Simulation summary

Task: estimate the r²SCAN+rVV10 result for K3Ge(OH)S3·H2O in P-1.
Answer: volumetric mass density 2.38 g cm⁻³, signed distance to the hull of all other phases (positive above) -23 meV atom⁻¹ and cohesion energy 3.66 eV atom⁻¹
When K3GeS3(OH)(H2O) (triclinic) is measured, the density is 2.306 g/cm³ (203 K, calculated from X-ray cell).

Task: estimate the DFT-r2SCAN result for V2Sb in I4/mmm.
Answer: volumetric mass density 6.79 g cm⁻³, signed distance to the hull of all other phases (positive above) 0 meV atom⁻¹, cohesion energy 4.24 eV atom⁻¹ and total density of states (TDOS) at E_F 0.38 per eV per atom

Q: What does DFT-r2SCAN give for Ti2Zn2Al in I4/mmm?
A: The volumetric mass density is 5.51 g cm⁻³, the signed distance to the hull of all other phases (positive above) is 34 meV atom⁻¹, the cohesion energy is 3.50 eV atom⁻¹ and the total density of states (TDOS) at E_F is 0.40 per eV per atom.

Q: What does r²SCAN+rVV10 give for KRh4As12 in Im-3?
A: The volumetric mass density is 7.18 g cm⁻³, the signed distance to the hull of all other phases (positive above) is -8 meV atom⁻¹, the cohesion energy is 4.12 eV atom⁻¹ and the total density of states (TDOS) at E_F is 0.37 per eV per atom.

Q: What does DFT-r2SCAN give for ZrPd5Si in P4/mmm?
A: The volumetric mass density is 9.86 g cm⁻³, the signed distance to the hull of all other phases (positive above) is -16 meV atom⁻¹, the cohesion energy is 5.20 eV atom⁻¹ and the total density of states (TDOS) at E_F is 0.25 per eV per atom.

Task: estimate the DFT-r2SCAN result for Y2ScIn in P21/m.
Answer: volumetric mass density 5.01 g cm⁻³, signed distance to the hull of all other phases (positive above) 44 meV atom⁻¹, cohesion energy 4.00 eV atom⁻¹ and total density of states (TDOS) at E_F 0.65 per eV per atom

Q: What does DFT-r2SCAN give for half-Heusler TiCoSb?
A: The volumetric mass density is 7.57 g cm⁻³, the signed distance to the hull of all other phases (positive above) is -277 meV atom⁻¹ and the cohesion energy is 4.62 eV atom⁻¹.

Task: estimate the r²SCAN+rVV10 result for Ni3Te4 in C2/m.
Answer: volumetric mass density 8.12 g cm⁻³, signed distance to the hull of all other phases (positive above) 19 meV atom⁻¹, cohesion energy 3.75 eV atom⁻¹ and total density of states (TDOS) at E_F 0.53 per eV per atom

Task: estimate the DFT-r2SCAN result for MnAl2Si in P63/mmc.
Answer: volumetric mass density 4.17 g cm⁻³, signed distance to the hull of all other phases (positive above) 58 meV atom⁻¹, cohesion energy 3.96 eV atom⁻¹ and total density of states (TDOS) at E_F 0.30 per eV per atom

Q: What does DFT-r2SCAN give for ordered Ta0.875Nb0.125 in I4/mmm?
A: The volumetric mass density is 15.64 g cm⁻³, the signed distance to the hull of all other phases (positive above) is 9 meV atom⁻¹, the cohesion energy is 7.77 eV atom⁻¹ and the total density of states (TDOS) at E_F is 1.26 per eV per atom.

Q: What does PBE0 give for Ba3La8SbF32 in P1?
A: The volumetric mass density is 5.75 g cm⁻³ and the signed distance to the hull of all other phases (positive above) is 66 meV atom⁻¹.

Task: estimate the DFT-r2SCAN result for NiFeS4 in P21/c.
Answer: volumetric mass density 4.74 g cm⁻³, signed distance to the hull of all other phases (positive above) 14 meV atom⁻¹ and cohesion energy 3.98 eV atom⁻¹

Task: estimate the DFT-r2SCAN result for Ca24Ru5WO36 in P-1.
Answer: volumetric mass density 4.39 g cm⁻³, signed distance to the hull of all other phases (positive above) 50 meV atom⁻¹ and cohesion energy 5.64 eV atom⁻¹

Q: What does DFT-r2SCAN give for Zr2S in Pnnm?
A: The volumetric mass density is 6.36 g cm⁻³, the signed distance to the hull of all other phases (positive above) is -4 meV atom⁻¹, the cohesion energy is 6.03 eV atom⁻¹ and the total density of states (TDOS) at E_F is 0.55 per eV per atom.

Task: estimate the r²SCAN+rVV10 result for Cu2HfSe3 in C2/m.
Answer: volumetric mass density 7.36 g cm⁻³, signed distance to the hull of all other phases (positive above) -2 meV atom⁻¹ and cohesion energy 4.69 eV atom⁻¹

Q: What does DFT-HSE06 give for Sr2SmNbO6 in P21/c?
A: The volumetric mass density is 5.92 g cm⁻³ and the signed distance to the hull of all other phases (positive above) is 5 meV atom⁻¹.

Q: What does DFT-r2SCAN give for Mn6Ga2N in P4/mmm?
A: The volumetric mass density is 6.54 g cm⁻³, the signed distance to the hull of all other phases (positive above) is 17 meV atom⁻¹, the cohesion energy is 3.60 eV atom⁻¹ and the total density of states (TDOS) at E_F is 0.61 per eV per atom.

Q: What does DFT-r2SCAN give for Ba2P2TeO9 in P-1?
A: The volumetric mass density is 4.69 g cm⁻³, the signed distance to the hull of all other phases (positive above) is -10 meV atom⁻¹ and the cohesion energy is 5.37 eV atom⁻¹.

Q: What does DFT-r2SCAN give for ScTi2Ir2 in I4/mmm?
A: The volumetric mass density is 9.47 g cm⁻³, the signed distance to the hull of all other phases (positive above) is 131 meV atom⁻¹, the cohesion energy is 6.32 eV atom⁻¹ and the total density of states (TDOS) at E_F is 1.07 per eV per atom.

Task: estimate the DFT-r2SCAN result for LiGaGe in P63mc.
Answer: volumetric mass density 4.85 g cm⁻³, signed distance to the hull of all other phases (positive above) 9 meV atom⁻¹, cohesion energy 3.08 eV atom⁻¹ and total density of states (TDOS) at E_F 0.01 per eV per atom
In experiments on it, the density is 4.84 g/cm³ (hexagonal, from lattice constants).

Task: estimate the DFT-r2SCAN result for Sc2GeS in I41/amd.
Answer: volumetric mass density 4.16 g cm⁻³, signed distance to the hull of all other phases (positive above) 3 meV atom⁻¹, cohesion energy 5.25 eV atom⁻¹ and total density of states (TDOS) at E_F 0.15 per eV per atom

Task: estimate the r²SCAN+rVV10 result for rhombohedral Bi2Te3 in R-3m (no spin).
Answer: volumetric mass density 7.56 g cm⁻³ and cohesion energy 2.77 eV atom⁻¹
In experiments on Bi2Te3 (R-3m), the cohesive energy is 2.34 eV per atom (heats of formation). In experiments on Bi2Te3 (tellurobismuthite, R-3m), the density is 7.815 g/cm³.

Q: What does r²SCAN+rVV10 give for ZrSnSe4 in Imm2?
A: The volumetric mass density is 5.49 g cm⁻³, the signed distance to the hull of all other phases (positive above) is 58 meV atom⁻¹ and the cohesion energy is 4.32 eV atom⁻¹.

Q: What does r²SCAN+rVV10 give for OsAl31Sb8As24 in Cm?
A: The volumetric mass density is 4.07 g cm⁻³, the signed distance to the hull of all other phases (positive above) is 95 meV atom⁻¹ and the cohesion energy is 3.87 eV atom⁻¹.

Q: What does r²SCAN+rVV10 give for Mn2TeO6 in P42/mnm?
A: The volumetric mass density is 5.74 g cm⁻³.
Measurements on it find a density of 5.69 g/cm³ (trirutile, powder, 293 K, pycnometry).

Q: What does r²SCAN+U give for Mo13O33 in P1?
A: The volumetric mass density is 4.77 g cm⁻³ and the signed distance to the hull of all other phases (positive above) is 45 meV atom⁻¹.

Task: estimate the DFT-r2SCAN result for Sc31WAg32 in Im-3m.
Answer: volumetric mass density 6.60 g cm⁻³, signed distance to the hull of all other phases (positive above) 42 meV atom⁻¹, cohesion energy 3.73 eV atom⁻¹ and total density of states (TDOS) at E_F 0.71 per eV per atom

Q: What does DFT-r2SCAN give for Ir31Ge in Pm-3m (without spin polarization)?
A: The volumetric mass density is 22.02 g cm⁻³, the cohesion energy is 7.01 eV atom⁻¹ and the total density of states (TDOS) at E_F is 0.87 per eV per atom.

Q: What does DFT-r2SCAN give for Mn3CoSi in P213?
A: The volumetric mass density is 6.76 g cm⁻³, the signed distance to the hull of all other phases (positive above) is 42 meV atom⁻¹, the cohesion energy is 4.10 eV atom⁻¹ and the total density of states (TDOS) at E_F is 0.50 per eV per atom.

Q: What does DFT-r2SCAN give for Sc5Se2 in C2/c?
A: The volumetric mass density is 4.12 g cm⁻³, the signed distance to the hull of all other phases (positive above) is 78 meV atom⁻¹, the cohesion energy is 4.57 eV atom⁻¹ and the total density of states (TDOS) at E_F is 0.94 per eV per atom.

Q: What does DFT-r2SCAN give for PaHfTc2 in Fm-3m?
A: The volumetric mass density is 13.43 g cm⁻³, the signed distance to the hull of all other phases (positive above) is 78 meV atom⁻¹, the cohesion energy is 6.70 eV atom⁻¹ and the total density of states (TDOS) at E_F is 0.63 per eV per atom.

Task: estimate the DFT-r2SCAN result for CaAu2 in Imma.
Answer: volumetric mass density 10.75 g cm⁻³, signed distance to the hull of all other phases (positive above) -26 meV atom⁻¹, cohesion energy 3.74 eV atom⁻¹ and total density of states (TDOS) at E_F 0.30 per eV per atom